formula	case	theory	remark	result
wurtzite Al₀.₆₇Sc₀.₃₃N(0001) film sandwiched between Ti-terminated TiN(111) electrodes under short-circuit conditions	8 cation planes thick, ordered alloy with zigzag chains of the rarer cation, rock-salt TiN strained to fit the film, abrupt single-domain model, with Mo in place of the metal of the electrode's first plane at its top interface, polarized away from the top interface, at the interface that the polarization points away from	r2SCAN+rVV10	not checked against measurements; the electrode is strained by up to 5.6%; an electrode reconstructed	distance along the interface normal from the film's last cations to the 1st electrode layer 2.47 angstrom; buckling of the interfacial electrode plane 0.08 angstrom; total Bader charge in the interface-side half of the electrode slab 3.60 e/nm²; mean N Bader charge (outermost N sites of the film) -2.01 e; largest outward offset of the film's N from its terminal cation layer 0.85 angstrom
TiN/o-Hf₀.₅Zr₀.₅O₂/TiN stack in short circuit ((001)-oriented Pca2_1 film, Ti-terminated (111) electrodes)	8 cation planes thick, ordered alloy, rock-salt TiN strained to fit the film, abrupt single-domain model, polarization counted from cubic fluorite, with W in place of all the outermost cations and 1 O added for each outermost cation at its top interface, polarized away from the top interface, at the interface that the polarization points toward	r2SCAN+rVV10	not checked against measurements; the film became distorted at an interface; the film reconstructed here	distance along the interface normal from the film's last cations to the 1st electrode layer 2.65 angstrom; buckling of the interfacial electrode plane 0.19 angstrom; total Bader charge in the interface-side half of the electrode slab 5.88 e/nm²; mean O Bader charge (outermost O sites of the film) -1.41 e; largest outward offset of the film's O from its terminal cation layer 1.57 angstrom
wurtzite Al₀.₆₇Sc₀.₃₃N(0001) film sandwiched between two Pt(111) electrodes under short-circuit boundary conditions	8 cation planes thick, ordered alloy with zigzag chains of the rarer cation, fcc Pt strained to fit the film, abrupt single-domain model, with Ti in place of the metal of the electrode's first plane at its top interface, polarized away from the top interface, at the interface that the polarization points toward	r2SCAN+rVV10	not checked against measurements; an electrode reconstructed	distance along the interface normal from the film's last cations to the 1st electrode layer 2.40 angstrom; buckling of the interfacial electrode plane 0.09 angstrom; total Bader charge in the interface-side half of the electrode slab -5.89 e/nm²; mean N Bader charge (outermost N sites of the film) -2.18 e; largest outward offset of the film's N from its terminal cation layer -0.51 angstrom
ferroelectric orthorhombic (Pca2_1) Hf₀.₅Zr₀.₅O₂(111) sandwiched between short-circuited Ir(111) electrodes	6 cation planes thick, ordered alloy, fcc Ir strained to fit the film, abrupt single-domain model, polarization counted from cubic fluorite, with 1/2 O removed and 1/2 N added for each outermost cation at its top interface, polarized away from the top interface, at the interface that the polarization points away from	r2SCAN+rVV10	not checked against measurements	distance along the interface normal from the film's last cations to the 1st electrode layer 2.83 angstrom; buckling of the interfacial electrode plane 0.18 angstrom; total Bader charge in the interface-side half of the electrode slab 1.09 e/nm²; mean N Bader charge (outermost N sites of the film) -1.18 e; mean O Bader charge (outermost O sites of the film) -1.26 e; largest outward offset of the film's N from its terminal cation layer 1.50 angstrom
a shorted capacitor of tetragonal (P4mm) KNbO3 (001) between Ir(001) electrodes	16 cation planes thick, ending in NbO2 below and KO above, fcc Ir strained to fit the film, abrupt single-domain model, polarized toward the top interface, at the interface that the polarization points toward	r2SCAN+rVV10	not checked against measurements	distance along the interface normal from the film's last cations to the 1st electrode layer 2.64 angstrom; buckling of the interfacial electrode plane 0.25 angstrom; total Bader charge in the interface-side half of the electrode slab 0.49 e/nm²; mean O Bader charge (outermost O sites of the film) -1.11 e; largest outward offset of the film's O from its terminal cation layer 0.25 angstrom
TiN/o-ZrO₂/TiN stack in short circuit ((001)-oriented Pca2_1 film, Ti-terminated (111) electrodes)	8 cation planes thick, rock-salt TiN strained to fit the film, abrupt single-domain model, polarization counted from cubic fluorite, with 1/2 N added for each outermost cation at its top interface, polarized away from the top interface, at the interface that the polarization points toward	r2SCAN+rVV10	not checked against measurements; the film reconstructed here	distance along the interface normal from the film's last cations to the 1st electrode layer 2.60 angstrom; buckling of the interfacial electrode plane 0.28 angstrom; total Bader charge in the interface-side half of the electrode slab 5.69 e/nm²; mean O Bader charge (outermost O sites of the film) -1.42 e; largest outward offset of the film's O from its terminal cation layer 1.52 angstrom
a shorted capacitor of polar (Pca21) Hf0.5Zr0.5O2 (111) between Pt(111) electrodes	6 cation planes thick, ordered alloy, fcc Pt strained to fit the film, abrupt single-domain model, polarization counted from cubic fluorite, with 1/2 O removed for each outermost cation at its top interface, polarized toward the top interface, at the interface that the polarization points away from	r2SCAN+rVV10	not checked against measurements; an electrode reconstructed	distance along the interface normal from the film's last cations to the 1st electrode layer 3.02 angstrom; buckling of the interfacial electrode plane 0.14 angstrom; total Bader charge in the interface-side half of the electrode slab 0.37 e/nm²; mean O Bader charge (outermost O sites of the film) -1.21 e; largest outward offset of the film's O from its terminal cation layer 1.08 angstrom
a shorted capacitor of tetragonal (P4mm) KNbO3 (001) between Ir-ended IrAl(001) electrodes	16 cation planes thick, ending in NbO2 below and KO above, CsCl-type IrAl strained to fit the film, abrupt single-domain model, polarized toward the top interface, at the interface that the polarization points toward	r2SCAN+rVV10	not checked against measurements; the electrode is strained by up to 6.1%	distance along the interface normal from the film's last cations to the 1st electrode layer 2.56 angstrom; buckling of the interfacial electrode plane 0.22 angstrom; total Bader charge in the interface-side half of the electrode slab 0.31 e/nm²; mean O Bader charge (outermost O sites of the film) -1.12 e; largest outward offset of the film's O from its terminal cation layer 0.27 angstrom